{"compound": "Ca4IrO6", "space_group": "R-3c", "method": "r2SCAN", "remark": "may be too low, without LO-TO splitting", "frequency of the highest phonon mode [1/cm]": 645}